Computed values

Within B3LYP-D4/C-PCM, the second intermediate in the aqueous cleavage of the B-N bond of B(NH2)2-NHB(NH2)2 (a cluster model of boron nitride) by water (3 further explicit waters, in pure water, associative path; at this point: adduct) is found to have an interatomic distance r(B-N) for the bond to the departing group of 1.614 angstrom, a new B–O bond length of 1.431 angstrom and a new bond–leaving group bond angle of 111 deg.
Within ωB97X-D3(BJ), an intermediate of the gas-phase ligand exchange Ta((CH3)3CN)(N(CH3)2)3 + BH3 → TaH((CH3)3CN)(N(CH3)2)2 + BH2N(CH3)2 (singlet, with both the old and the new bonds) is found to have a B-N bond distance (bond that forms during the reaction) of 1.56 angstrom and a MBO of the B–N bond that forms in the reaction of 0.84.